Simulation summary

Tl₂S (P31m) was studied in r2SCAN+rVV10, where its calculated bandgap equals 1.16 eV. In experiments on Tl2S (R-3), the band gap is 1.2 eV.